First-principles data

AlScO3 in R32, neutral vacant aluminum site (Va_Al), 40-atom cell
functional: DFT-PBEsol
total spin moment ms of the cell: 3.001 Bohr magnetons
max. atomic spin moment ms: 0.255 Bohr magnetons

GeSi2N4 in P2_1/m, neutral vacant silicon site (Va_Si) (site 1 of 2), 28-atom cell
functional: DFT-PBEsol
total spin moment ms of the cell: 3.998 Bohr magnetons
max. atomic spin moment ms: 0.355 Bohr magnetons

Bi4Si3O12 in I-43d, neutral antisite silicon on the bismuth sublattice (Si_Bi), 38-atom cell
functional: DFT-PBE
total spin moment ms of the cell: 1 Bohr magnetons
max. atomic spin moment ms: 0.326 Bohr magnetons

MgSiO3 perovskite, neutral vacant silicon site (Va_Si), 40-atom cell
functional: vdW-DF-cx
total spin moment ms of the cell: 4 Bohr magnetons
max. atomic spin moment ms: 0.436 Bohr magnetons

ordered AlP0.375As0.625 in Cm, neutral vacant arsenic site (Va_As) (site 1 of 5), 32-atom cell
functional: MS2
remark: doubtful
total spin moment ms of the cell: 0.111 Bohr magnetons
max. atomic spin moment ms: 0.029 Bohr magnetons

titanite-type MnSi2O5, gallium atom occupying a silicon lattice site (Ga_Si) (4-fold site), 1 in 8
functional: DFT-PBEsol
total spin moment ms of the cell: 19 Bohr magnetons
max. atomic spin moment ms: 3.885 Bohr magnetons

Sc2InAlO6 in R3, neutral Al vacancy, 40-atom cell
functional: DFT (r2SCAN)
total spin moment ms of the cell: 3 Bohr magnetons
max. atomic spin moment ms: 0.540 Bohr magnetons

ordered W0.5Mo0.5O3 in Amm2, neutral interstitial fluorine atom (F_i), 32-atom cell
functional: PW91
total spin moment ms of the cell: 1 Bohr magnetons
max. atomic spin moment ms: 0.323 Bohr magnetons

B2 FeCo, palladium atom occupying a cobalt lattice site (Pd_Co), 25% Pd
functional: AM05
total spin moment ms of the cell: 17.02 Bohr magnetons
max. atomic spin moment ms: 2.813 Bohr magnetons

Ba3BAsO3 in P6_3/mmc, neutral interstitial copper atom (Cu_i), 32-atom cell
functional: DFT-PBE
remark: doubtful
total spin moment ms of the cell: 0.200 Bohr magnetons
max. atomic spin moment ms: 0.030 Bohr magnetons

Ge3Si3N8 in R3, neutral Ge vacancy, 28-atom cell
functional: mBJ
total spin moment ms of the cell: 4 Bohr magnetons
max. atomic spin moment ms: 0.589 Bohr magnetons

ordered AlSe0.5S0.5 in P-6m2, zinc atom occupying an aluminum lattice site (Zn_Al) (next to 1 Al and 3 S), 1 in 16
functional: PBE+D3(BJ)
remark: doubtful: the moment doesn't fit the electron count, so bands are partly filled on this k-mesh
total spin moment ms of the cell: 0.557 Bohr magnetons
max. atomic spin moment ms: 0.029 Bohr magnetons